Simulation summary

La3Si (space group Cmcm) by r²SCAN → formation energy -0.36 eV/atom
rhombohedral Zr5Li2N6 (space group R-3m) by r²SCAN → bulk modulus 202 GPa
Ti33N38 (space group P4/mmm) by r²SCAN → density 4.51 g/cm³, energy above competing phases 102 meV/atom, cohesive energy 6.49 eV/atom, states at Fermi level 0.34 per eV per atom
Zn3Se2S (space group Cmc21) by r²SCAN+rVV10 → volume 21.4 Å³/atom
trigonal AlPt3Ti2Ge3 (space group P3m1) by r²SCAN → density 9.78 g/cm³, energy above competing phases 46 meV/atom, cohesive energy 5.48 eV/atom, states at Fermi level 0.23 per eV per atom
Cs4Cu21Au15 (space group P-3m1), (0001) surface by r²SCAN+rVV10 → work function 2.00 eV
monoclinic SnCuAgTe3(001) surface (space group P2_1/m) by r²SCAN+rVV10 → work function 4.59 eV
trigonal OsNi2Te6 (space group P-31m) by LDA → formation energy -0.13 eV/atom
tetragonal IrScLaSrSiO3 (space group P4/nmm) by r²SCAN → formation energy -2.72 eV/atom
hexagonal HfRaS3 (space group P6_3/mmc) by r²SCAN+rVV10 → formation energy -2.10 eV/atom
Cs4Fe5Ge4Si3O24 (space group P-1) by r²SCAN+U → density 3.74 g/cm³, energy above competing phases 26 meV/atom
Rb2BaCr2O8 (space group R-3m), (0001) surface by r²SCAN+rVV10 → semilocal ionisation energy 5.43 eV, semilocal electron affinity 2.13 eV
monoclinic Hf3ScCaN5 (space group C2/m) by r²SCAN → density 9.53 g/cm³, cohesive energy 6.85 eV/atom, states at Fermi level 0.191 per eV per atom
Rb2Y3BO4N2 (space group R-3m) by r²SCAN → bulk modulus 93 GPa
Ca2W3O8 (space group Cm) by r²SCAN+U → magnetic moment 0.00 μB/atom
rhombohedral U4CN3 (space group R-3m) by r²SCAN → volume 15.1 Å³/atom
KNaCdTe2 (space group Pnma) by r²SCAN+rVV10 → formation energy -0.99 eV/atom
triclinic Zr2Si2Te4Se3 (space group P-1) by r²SCAN+rVV10 → energy above competing phases 37 meV/atom
tetragonal TiAg2Tl2Te4 (space group P4_2/mcm) by r²SCAN+rVV10 → volume 31.4 Å³/atom
Ni2GaSi3 (space group C2221), interstitial H by r²SCAN (remark: in a cell of 12 atoms) → binding energy of one added H atom -0.67 eV, volume that one added H atom takes up 5.2 Å³
KHf20HTe8 (space group P1) by r²SCAN+rVV10 → shear modulus 32 GPa, Young's modulus 80 GPa
tetragonal BiLi7S2(105) surface (space group I4/mmm) by r²SCAN+rVV10 → surface energy 0.57 J/m2
rhombohedral Ti5Al2N3 (space group R-3m) by r²SCAN → bulk modulus 182 GPa
triclinic Ga8Gd16O35 (space group P1) by HSE → calculated band gap 3.53 eV